Calculated properties

Compound, Symmetry, Case, Method, Remark, Result
V2Se3, P-1, "(010) face, 13.2 Å thick layer", DFT-PBEsol, not the ground state, magnetic moment per atom 0.19 μ_B/atom
InGa3PAs3, R3m, "(11-20) face, 10.1 Å thick layer", DFT-PBEsol, -, electron affinity 4.24 eV
L12 TaRh3, -, "lead at the rhodium position (Pb_Rh), 1-in-24 replacement", DFT-r2SCAN, -, lattice parameter a 3.889 Å; average distance from the impurity site to the 12 nearest atoms 2.826 Å; volume change per atom 1.966 %
Ta2NbVN4, Pmm2, "neutral niobium on the vanadium site (Nb_V), cell size N_atoms = 32", DFT-r2SCAN, -, average outward breathing displacement of the defect's nearest neighbours 0.033 Å; largest host-atom relaxation distance 0.034 Å
MgZr2Sn, I4/mmm, "(100) face, 8.6 Å thick layer", WC, -, work function Φ 3.35 eV
Al4Ga2PN5, C2, -, evGW0@r²SCAN, -, computed band gap 1.29 eV
AcHO2, P21, "(100) face, 17.0 Å thick layer", SevenNet-l3i5 (machine-learned potential), doubtful, surface energy σ 0.45 J/m^2
ZrNbRu2, P4/mmm, "hafnium at the zirconium position (Hf_Zr), 1-in-8 replacement", DFT-r2SCAN, -, N(E) within ~0.4 eV of EF 0.919 states/eV per atom